Simulation summary

pristine copper (111) substrate, surface Cu atom (bonded to 9 Cu, and to Ru of the adsorbate; level with the adsorbate-free surface's top heavy atom) beside the adsorbed product of the step RuO4 → RuO3* + O*, adsorbate coverage of 1.14 per nm²; r2SCAN ΔSCF on r2SCAN+rVV10 geometries (remark: its lab check passed, but had no case like this; the product may have lower forms); core-level Cu 2p3/2 binding energy (from the Fermi level, calibrated to one measured line): 932.69 eV; core-level Cu 2p3/2 binding-energy shift (relative to the substrate's own line): -0.11 eV; initial-state part of the Cu 2p3/2 shift (relative to the substrate's own line): -0.10 eV; final-state (screening) part of the Cu 2p3/2 shift (relative to the substrate's own line): -0.01 eV